{"formula": "Ni₈GeSi₇", "sg": "#6", "xc": "PET-OMat-S (machine-learned potential)", "lowest Γ-point phonon frequency excluding acoustic modes (imaginary reported as negative) [1/cm]": 99.02}
{"formula": "WMo", "sg": "Cmmm", "case": "+2% biaxial strain in the (100) plane", "xc": "PBE", "lowest Γ-point phonon frequency excluding acoustic modes (imaginary reported as negative) [1/cm]": 130.8}